{"formula": "TiRh5Zn2", "sg": "I4/mmm", "case": "(100) surface, 7.8 Å film", "xc": "GGA-PBEsol", "density of states within about 0.2 eV of the Fermi energy [states/eV per atom]": 0.809}
{"formula": "HgPo (mercury polonide)", "sg": "P3_121", "xc": "GGA-PBEsol", "frequency of the lowest Γ-point optical mode (negative values denote imaginary frequencies) [cm⁻¹]": 20.73}
{"formula": "Ag3AsO3", "sg": "R3c", "xc": "r²SCAN+D4", "mean atomic volume [A^3/atom]": 13.9}
{"formula": "LaSbO4 (lanthanum orthoantimonate)", "sg": "C2/c", "xc": "HSE", "mean atomic volume [A^3/atom]": 13.9}
{"formula": "InSnI3", "sg": "C2/m", "case": "(001) surface plane, 11.6 Å thick layer", "xc": "GGA-PBEsol", "surface energy σ [J/m2]": 0.08}
{"formula": "MgTi2Ir2", "case": "(101) thin film, thickness t ≈ 11 Å (ordered-cell indices), Rh substitution at the outermost Ir sites", "xc": "optB88-vdW", "theoretical Eg [eV]": 0.00}
{"formula": "Ti5AuIn4", "sg": "P4/mmm", "case": "(101) surface plane, 11.7 Å thick layer", "xc": "HSE", "WF [eV]": 3.61}
{"formula": "ZrNb2WN4", "sg": "P3m1", "case": "(11-20) surface plane, 7.4 Å thick layer", "xc": "r²SCAN+SOC", "density of states within about 0.2 eV of the Fermi energy [states/eV per atom]": 0.397}